First-principles data

- CHA-type BPO4 with Si and a proton: the DFT code (rVV10) host–guest binding energy for NH3 164 kJ mol⁻¹, host–guest binding energy for H2O 94.4 kJ mol⁻¹, host–guest binding energy for PH3 63.3 kJ mol⁻¹, D_f 2.6 Å
- ATO-type AlPO4 with Cd and a proton: PBE-D3 host–guest binding energy for NH3 99.5 kJ mol⁻¹, host–guest binding energy for H2O 48.6 kJ mol⁻¹, host–guest binding energy for PH3 46.1 kJ mol⁻¹, D_f 4.6 Å